{"compound": "a 5-atom Rh cluster on bare hexagonal La2O3(0001)", "system": "lowest form found, unreacted with the surface", "method": "r²SCAN+rVV10", "remark": "this method missed its lab check", "binding energy per atom against isolated adatoms (positive if bound) [eV]": 1.32, "energy to detach one atom as an isolated adatom [eV]": 2.14, "energy per atom relative to the bulk metal [eV]": 2.06, "binding energy per atom against free atoms (positive if bound) [eV]": 3.73, "energy to split into adsorbed clusters of 3 and 2 atoms [eV]": 3.04}
{"compound": "Sn-substitutional Re in freestanding ML 1T-SnS2", "method": "r²SCAN+rVV10 with spin–orbit coupling", "remark": "such values missed their lab check", "transition level above valence band (+2/+1) [eV]": -0.42, "transition level below conduction band (+2/+1) [eV]": 2.38, "transition level relative to the vacuum level (+2/+1) [eV]": -7.53, "transition level above valence band (+1/0) [eV]": 0.21, "transition level below conduction band (+1/0) [eV]": 1.75, "transition level relative to the vacuum level (+1/0) [eV]": -6.90}
{"compound": "adsorbed AlCl3 on IrAl(110) (mixed Al/Ir termination, Cl precoverage 7.8 nm⁻²)", "system": "1.02 nm² cell", "method": "RPBE//rev-vdW-DF2", "remark": "the same calculation in rev-vdW-DF2 missed its lab check on clean surfaces; an adsorbed state may be short-lived; it may split as it lands", "adsorption energy (negative if bound) [eV]": 2.65, "change in adsorption energy from the clean surface (positive if weaker) [eV]": 3.73}
{"compound": "amorphous Ga-Zn mixed oxide with a molar Ga-to-Zn ratio of 1:2", "system": "Ga atom (neighbours O at 1.86, 1.88 and 1.89 Å; H at 1.62 Å; nearest metal Zn at 2.93 Å; 1.62 Å from the defect) at an O vacancy holding two H (charge 0; as two H on metals; the missing O was bonded to 1 Ga and 3 Zn; nearest metals Ga at 1.8 Å, Zn at 2.1 Å, Zn at 2.2 Å, Zn at 3.1 Å and Zn at 3.2 Å)", "method": "DFT (r2SCAN)", "remark": "such values missed their lab check; a learned potential made the glass; includes a lasting rearrangement of the glass", "quadrupole coupling C_Q of ⁷¹Ga [MHz]": 11.7, "field-gradient asymmetry η": 0.47}